Calculated properties

MoTe₂, atomically thin sheet, bilayer, 180° twist, Te above a hollow site; PBE+D3(BJ); EA: 3.78 eV
PtSe₂, atomically thin sheet, bilayer, 0° twist, Se over deeper-lying Se; HSEsol; EA: 4.62 eV
MoSeTe, atomically thin sheet, parallel-stacked bilayer with Te in the hollow position; DFT-HSE06 (remark: doubtful); EA: 4.67 eV
PtS₂, atomically thin sheet; HSE06@PBE; EA: 4.32 eV
ordered In₀.₅Ga₀.₅S₀.₅Se₀.₅, atomically thin sheet, double layer, interlayer rotation 180°, Se at the S top site; DFT (LDA) (remark: doubtful); EA: 4.92 eV
BiSbSeTe₂, atomically thin sheet, bilayer, parallel stacking, Te over Sb; PBE+D3 (remark: doubtful); EA: 4.37 eV
WSSe, atomically thin sheet; DFT-PBE (remark: doubtful); EA: 3.19 eV
PbHgTe₂, atomically thin sheet, parallel-stacked bilayer with Te in the hollow position; r2SCAN+D3(BJ) (remark: doubtful); EA: 4.74 eV
ordered InSe₀.₅S₀.₅, atomically thin sheet, double layer, interlayer rotation 180°, Se at the S top site; DFT (LDA) (remark: doubtful); EA: 5.23 eV
SnBiSbS₄, atomically thin sheet, two monolayers stacked with a 180° twist, sulfur above deeper-lying sulfur; DFT-PBE (remark: doubtful); EA: 5.14 eV
GaS, sheet, two layers, parallel, S over Ga; PBE+D3(BJ); EA: 3.91 eV
WTe2, sheet, two layers, parallel, Te over Te; DFT-HSE06; EA: 3.39 eV
Tl2O, sheet; DFT-PBEsol; EA: 4.12 eV
ScSbTe3, sheet; r2SCAN+D3(BJ) (remark: doubtful); EA: 3.45 eV
SnS₂, atomically thin sheet, two monolayers stacked with a 180° twist, sulfur above deeper-lying sulfur; DFT (LDA); EA: 5.59 eV
ordered In₀.₅Ga₀.₅Te, atomically thin sheet, bilayer, 180° twist, Te above a hollow site; PBEsol+D3(BJ) (remark: doubtful); EA: 3.91 eV
PbCl₂, atomically thin sheet, bilayer, parallel stacking, Cl over Cl; DFT-r2SCAN; EA: 4.17 eV
SnSSe, sheet, two layers, parallel, S over Se; HSE03 (remark: doubtful); EA: 4.98 eV
MoSe₂, atomically thin sheet, double layer, interlayer rotation 180°, Se at the Mo top site; DFT-PBEsol; EA: 4.02 eV
WSeTe, sheet, two layers, parallel, Te over W; PBE+D3(BJ) (remark: doubtful); EA: 4.48 eV
SnBiSbTe₄, atomically thin sheet, double layer, interlayer rotation 180°, Te at the Sb top site; PW91 (remark: doubtful); EA: 4.39 eV
ZrSSe, atomically thin sheet, double layer, interlayer rotation 180°, S at the Se top site; r2SCAN+rVV10 (remark: doubtful); EA: 5.35 eV
WSTe, sheet, two layers, turned 180°, S over a hollow; optB86b-vdW (remark: doubtful); EA: 3.27 eV
NiClBr, sheet, two layers, turned 180°, Cl over Br; MS2 (remark: doubtful); EA: 4.33 eV